Calculated properties

| compound | symmetry | system | method | remark | result |
|---|---|---|---|---|---|
| (110)-oriented monoclinic AgLa2P2O surface | C2/m | 4.0 Å slab | HSE06 | - | IP 3.1 eV |
| (100)-oriented tetragonal ZnTl2SiTe4 surface | I-42m | 12.5 Å slab | vdW-DF2 | doubtful: it includes the strain energy of another functional's geometry | γ_surf 0.2 J/m^2 |
| monoclinic MoW2SeS3Te2 | Cm | - | HSE06+D3 | - | calculated VBM–CBM gap 1.3 eV |
| Nb4CrN5 | I4/m | (100) surface, 13.7 Å film | GGA-PBEsol | - | γ_surf 1.6 J/m^2 |